## Tb2MgGe2 in P4/mbm, (110) surface plane, terminated by 2 Mg, with Tb beneath and, on the other side, Tb-terminated, with Ge beneath
r²SCAN results
mean surface energy: 1.47 J/m²
mean tensile surface stress averaged over directions: 0.9 N/m

## Gd3Co2Ge4 in C2/m, (100) surface plane, Gd-terminated, with Ge beneath and, on the other side, Ge-terminated, with Gd beneath
r²SCAN results
mean surface energy: 1.27 J/m²
mean tensile surface stress averaged over directions: 1.2 N/m